Compound	Case	Theory	Remark	O 1s XPS binding energy shift (initial-state approximation) referenced to the mean of all O sites in the defect-free film [eV]	O 1s BE shift (initial state only, same atom, defective minus pristine) [eV]
amorphous InGaZnO$_{4}$	O atom (bonded to 2 Ga and 1 Zn; 2.51 Å from the defect) at an O vacancy holding two H (charge 0; as two H on metals; the missing O was bonded to 3 In and 1 Ga; nearest metals Ga at 1.7 Å, In at 2.1 Å, In at 2.3 Å, In at 2.6 Å and Zn at 3.4 Å)	r²SCAN	not checked against measurements; a learned potential made the glass; with the core hole its sign may differ	0.29	-0.22
In-Zn-O in the amorphous phase (In:Zn at. ratio 1:2)	O atom (bonded to 1 In and 3 Zn; 3.71 Å from the defect) at interstitial H (charge -1; as a hydroxyl; nearest metals Zn at 2.4 Å, In at 2.4 Å, In at 2.8 Å, Zn at 3.0 Å and In at 3.0 Å)	r²SCAN	not checked against measurements; a learned potential made the glass; it may ionize in a larger cell; metals trap two of the electrons, and in HSE06 such forms are almost never as stable as charge +1; without the cell's charged background, about 0.2 eV higher per unit of positive charge; with the core hole its sign may differ	0.19	0.03